| crystal | functional | remark | out-of-plane electronic dielectric constant of the film |
|---|---|---|---|
| P42/mnm MgF2(100) on Fm-3m Ag(100) | r²SCAN+rVV10 | this method missed its lab check | 1.96 |